First-principles data

According to PBEsol, wurtzite AlN with Gd on 33.3% of the cation sites ((0001) film at +1% biaxial strain, one quasi-random Al32Gd16N48 cell, single domain) (remark: the same calculation in r2SCAN+rVV10 missed its lab check) has a piezoelectric constant d33,f of a clamped film (along its normal) of 10.21 pm/V.

According to PBEsol, the polar Pca2₁ phase of ZrO₂ with 3.12 cat.% Mg and compensating vacancies on 1.56% of O sites ((111) film at +2% biaxial strain, one quasi-random Zr31MgO63 cell, single domain, axis 1 the long one and 3 along the polarization as counted from fluorite) (remark: not checked against measurements) has a piezoelectric constant d33,f of a clamped film (along its normal) of 1.51 pm/V.

According to LDA, polar orthorhombic (Pca21) ZrO2 with Bi on 18.8% of the cation sites and compensating vacancies on 4.69% of the O sites (stress-free, one quasi-random Zr26Bi6O61 cell, single domain, axis 1 the long one and 3 along the polarization as counted from fluorite) (remark: not checked against measurements; a more distorted form of the stress-free polar phase is lower) has a piezoelectric constant d33,f of a clamped film (along c) of -4.49 pm/V.

At the r2SCAN+rVV10 level, wurtzite ZnO doped with 8.33% Be on the cation sites ((0001) film at 0% biaxial strain, one quasi-random Zn44Be4O48 cell, single domain) (remark: this method missed its lab check) shows a piezoelectric constant d33,f of a clamped film (along its normal) of 5.48 pm/V.

At the r2SCAN level, the polar Pca2₁ phase of Hf₀.₅Zr₀.₅O₂ with 6.25 cat.% Sc and compensating vacancies on 1.56% of O sites ((111) film at -3% biaxial strain, one quasi-random Hf15Zr15Sc2O63 cell, single domain, axis 1 the long one and 3 along the polarization as counted from fluorite) (remark: not checked against measurements) shows a piezoelectric constant d33,f of a clamped film (along its normal) of -3.81 pm/V.

At the PBEsol level, wurtzite Al₀.₇₅Sc₀.₂₅N:Hf with 6.25% cation-site substitution and 2.08% of cation sites vacant for charge compensation ((0001) film at -1% biaxial strain, one quasi-random Al32Sc12Hf3N48 cell, single domain) (remark: the same calculation in r2SCAN+rVV10 missed its lab check) shows a piezoelectric constant d33,f of a clamped film (along its normal) of 12.98 pm/V.

According to LDA, substoichiometric polar Pca2_1 Hf₀.₅Zr₀.₅O₂ with uncompensated oxygen vacancies occupying 3.12% of the O sublattice ((111) film at 0% biaxial strain, one quasi-random Hf16Zr16O62 cell, single domain, axis 1 the long one and 3 along the polarization as counted from fluorite) (remark: not checked against measurements) has a piezoelectric constant d33,f of a clamped film (along its normal) of -2.29 pm/V.

At the r2SCAN+rVV10 level, the polar Pca2₁ phase of Hf₀.₅Zr₀.₅O₂ with 3.12 cat.% Ba and compensating vacancies on 1.56% of O sites ((001) film at -3% biaxial strain, one quasi-random Zr16Hf15BaO63 cell, single domain, axis 1 the long one and 3 along the polarization as counted from fluorite) (remark: not checked against measurements; functionals disagree widely) shows a piezoelectric constant d33,f of a clamped film (along its normal) of -1.75 pm/V.

According to r2SCAN+rVV10, wurtzite Al0.75Sc0.25N with Zr on 6.25% of the cation sites and compensating vacancies on 2.08% of the cation sites ((0001) film at +1% biaxial strain, one quasi-random Al32Sc12Zr3N48 cell, single domain) (remark: this method missed its lab check) has a piezoelectric constant d33,f of a clamped film (along its normal) of 14.57 pm/V.

According to LDA, polar orthorhombic HfO₂ with Ce substituting for 6.25% of the cations ((111) film at 0% biaxial strain, one quasi-random Hf30Ce2O64 cell, single domain, axis 1 the long one and 3 along the polarization as counted from fluorite) (remark: not checked against measurements) has a piezoelectric constant d33,f of a clamped film (along its normal) of -1.82 pm/V.

At the PBEsol level, wurtzite Al0.75Sc0.25N with Si on 6.25% of the cation sites and compensating vacancies on 2.08% of the cation sites ((0001) film at +1% biaxial strain, one quasi-random Al32Sc12Si3N48 cell, single domain) (remark: the same calculation in r2SCAN+rVV10 missed its lab check) shows a piezoelectric constant d33,f of a clamped film (along its normal) of 14.04 pm/V.

According to r2SCAN+rVV10, the polar Pca2₁ phase of ZrO₂ with 6.25 cat.% In and compensating vacancies on 1.56% of O sites ((111) film at -2% biaxial strain, one quasi-random Zr30In2O63 cell, single domain, axis 1 the long one and 3 along the polarization as counted from fluorite) (remark: not checked against measurements) has a piezoelectric constant d33,f of a clamped film (along its normal) of -3.72 pm/V.

According to PBEsol, polar orthorhombic (Pca21) HfO2 with Y on 6.25% of the cation sites and compensating vacancies on 1.56% of the O sites ((001) film at 0% biaxial strain, one quasi-random Hf30Y2O63 cell, single domain, axis 1 the long one and 3 along the polarization as counted from fluorite) (remark: not checked against measurements) has a piezoelectric constant d33,f of a clamped film (along its normal) of -3.35 pm/V.

At the r2SCAN+rVV10 level, the polar Pca2₁ phase of Hf₀.₅Zr₀.₅O₂ with 12.5 cat.% La and compensating vacancies on 3.12% of O sites ((111) film at +2% biaxial strain, one quasi-random Hf14Zr14La4O62 cell, single domain, axis 1 the long one and 3 along the polarization as counted from fluorite) (remark: not checked against measurements; the polar phase is strongly distorted) shows a piezoelectric constant d33,f of a clamped film (along its normal) of 0.54 pm/V.

At the r2SCAN+rVV10 level, the polar Pca2₁ phase of Hf₀.₅Zr₀.₅O₂ with 12.5 cat.% Sc and compensating vacancies on 3.12% of O sites ((001) film at 0% biaxial strain, one quasi-random Hf14Zr14Sc4O62 cell, single domain, axis 1 the long one and 3 along the polarization as counted from fluorite) (remark: not checked against measurements; functionals disagree widely) shows a piezoelectric constant d33,f of a clamped film (along its normal) of -1.02 pm/V.

According to r2SCAN+rVV10, the polar Pca2₁ phase of ZrO₂ with 6.25 cat.% Lu and compensating vacancies on 1.56% of O sites ((111) film at -2% biaxial strain, one quasi-random Zr30Lu2O63 cell, single domain, axis 1 the long one and 3 along the polarization as counted from fluorite) (remark: not checked against measurements) has a piezoelectric constant d33,f of a clamped film (along its normal) of -3.40 pm/V.